La₂ZrTaGe₂ (Immm, no. 71), constrained to the La₂HfZrGe₂ lattice
functional: GGA-PBEsol
lowest optical phonon at the zone centre (negative if imaginary): 66.25 cm⁻¹

Sr₃ZnMg₃Si₂ (P6̄2m, no. 189), constrained to the Sr₃ZnAl₃Si₂ lattice
functional: TM
density of states within about 0.2 eV of the Fermi level: 0.717 states/eV per atom

RbHgInF6 (P312), on the lattice of RbHgScF6
functional: DD-r2SCANH+SOC
calculated smallest direct gap: 8.321 eV

RbPBr₆ (C2/m, no. 12), constrained to the RbPCl₆ lattice
functional: GGA-PBEsol
density of states within about 0.2 eV of the Fermi level: 0.059 states/eV per atom